Calculated properties

| formula | case | theory | remark | decadic logarithm of the reactive sticking coefficient at 300 °C in the absence of blocking by the layer |
|---|---|---|---|---|
| surface reaction SiH(CH3)3_ads → SiH(CH3)2_ads + CH3_ads on Mo(110) with a F precoverage of 10.7 × 10¹⁴ atoms/cm² | lateral cell area: 1.12 nm² | harmonic transition-state theory on r2SCAN+rVV10//rev-vdW-DF2 | the same calculation in rev-vdW-DF2 missed its lab check on clean surfaces' barriers; the layer has a lower arrangement that the search missed; the layer rearranges into a higher form than its reference, and a lower one may exist; only an estimate, as no saddle converged; may be too fast, as any rise to the separated fragments isn't counted | -5.3 |
| O2(ad) → 2 O(ad) on the hfac-precovered Ru(0001) surface, 1.3 hfac per nm² | 1.59 nm² cell, hfac: hexafluoroacetylacetonate | harmonic transition-state theory on RPBE//rev-vdW-DF2 | any barrier to entering the layer is left out; no saddle was found on the path | 0.0 |
| reaction Ir(EtCp)(chd)* → Ir(cyclo[CH2CHCHCHCHCH])(EtCp)* + H* on Ir(211) precovered with 7.7 O per nm² | 1.82 nm² cell, chd: 1,3-cyclohexadiene | harmonic transition-state theory on optB88-vdW//rev-vdW-DF2 | the same calculation in rev-vdW-DF2 missed its lab check on clean surfaces' barriers; a lower path may have been missed; may be too fast, as any rise to the separated fragments isn't counted | 0.0 |